C8H7BrSe2 (space group P-1, No. 2) / DFT (LDA) / CBM effective mass 2.59 m_e
YCuSTe (space group P2_1/c, No. 14), [010], [100] shear strain component = +1.5% / DFT (PBEsol) / CBM effective mass 0.32 m_e
Cs4Se2TeS3 (space group Cc, No. 9), P1-ordered, unlike-pair fraction 62% / DFT (PBEsol) / CBM effective mass 0.54 m_e
Rb2NiBr5 (space group I4mm, No. 107) / DFT (r2SCAN) / CBM effective mass 2.10 m_e
Cu2SO3 (space group P2_1/c, No. 14) / DFT (r2SCAN) / CBM effective mass 1.89 m_e
TlNbO4 (space group P2/c, No. 13) / DFT (PBEsol) / CBM effective mass 0.88 m_e
Mg3HgS3Se (space group Amm2, No. 38), cell parameters taken from Cd3HgS3Se / PBEsol+U / CBM effective mass 0.16 m_e
C10H10Ru (space group Pnma, No. 62), [100], [001] shear strain component = +4.5% / r2SCAN+D3(BJ) / CBM effective mass 1.38 m_e
C30H18 (space group P2_1/c, No. 14), pressure: 4 GPa / MS1 / CBM effective mass 1.56 m_e
ZnO (space group P3m1) / DFT (PBEsol) / CBM effective mass 0.12 m_e; vs experimental value: ZnO (hexagonal, P63mc): electron mass = 0.27 m_e (300 K)
Ca3AsClBr2 (space group P4/mmm, No. 123) / hybrid DFT (HSE06) / CBM effective mass 0.41 m_e
CH8N4O4Te (space group P-1, No. 2), (100) biaxial strain, ε = +2% / r2SCAN+rVV10 / CBM effective mass 0.99 m_e
InGa3P4 (space group P3m1) / DFT (LDA) / CBM effective mass 0.16 m_e
C6H4BCl3N2Se (space group C2/m, No. 12) / r2SCAN+D3(BJ)+SOC / CBM effective mass 2.81 m_e
Sb2O3 (space group P6_3mc, No. 186), pressure: 4 GPa / MS-B86bl / CBM effective mass 0.38 m_e
Ag3P (space group Pm-3m, No. 221) / HISS / CBM effective mass 0.29 m_e